Computed values

SevenNet-0 (machine-learned potential) run on tetragonal Mn2Fe4SiGe in P4/mmm, No. 123 finished: V/N = 11.3 Å³/atom
DFT-r2SCAN run on orthorhombic Sr6ZnAl in Pmmm, No. 47 (remark: doubtful) finished: E − E(I4/mmm ordering) = -0.205 meV/atom
HSE06+D3(BJ) run on trigonal TaWS3Se in P3m1, No. 156 finished: theoretical band gap E_g = 0.00 eV
BEEF-vdW run on monoclinic TaAlSi in P2_1/m, No. 11, +0.75% biaxial strain parallel to (010) finished: electronic density of states near the Fermi level (within about 0.4 eV) = 0.372 states/eV per atom
HSEsol run on rhombohedral NdAlH6 in R-3m, No. 166 (remark: not the ground state) finished: maximum local spin moment = 2.856 μB
DFT-PBEsol run on trigonal CdZn2Te3 in P3m1, No. 156 finished: VRH shear modulus G = 19.38 GPa, polycrystalline Young's modulus (Hill) = 51.01 GPa, elastic stiffness coefficient c11 = 75.13 GPa, elastic stiffness coefficient c12 = 31.87 GPa, elastic stiffness coefficient c13 = 29.23 GPa
DFT-r2SCAN run on rutile VO2 in P4_2/mnm, No. 136 finished: electronic density of states near the Fermi level (within about 0.2 eV) = 0.461 states/eV per atom, spin polarization near the Fermi level = 100 %, VRH shear modulus G = 122.8 GPa, polycrystalline Young's modulus (Hill) = 315.9 GPa, elastic stiffness coefficient c11 = 325.3 GPa, elastic stiffness coefficient c12 = 235.3 GPa
N12 run on CsPbBr3 in Cmcm finished: ΔE_f = -1.27 eV/atom